amorphous SiO$_{2}$ with 4.1×10¹⁴ OH/cm², reaction O-H* + O-GeI3* → (O)2GeI2* + HI (later ligand exchange; following O-H* + GeI4 → O-GeI3* + HI; the grafted Ge is bonded to one O of the surface), periodic surface cell, 1.45 nm² by r2SCAN+rVV10 (remark: one patch of a glass that a learned potential made) => Bader charge of the reacting O atom at the transition state -1.41 e, Bader charge of the reacting H atom at the transition state 0.56 e, Bader charge of the reacting Ge atom at the transition state 1.63 e, Bader charge of the reacting I atom at the transition state -0.57 e